First-principles data

Crystal & Case & Method & Remark & Electronic adsorption energy ΔE$_{ads}$, exothermic negative [eV] \\
\hline
thiophene adsorbed on amorphous Al2O3 with 7.2 OH per nm² & undissociated, 0.90 molecules/nm² & r²SCAN+rVV10 & not checked against measurements; one small patch, and a learned potential made the glass; the surface is metastable, as it has a lower form; a bond of the surface opens & -0.73 \\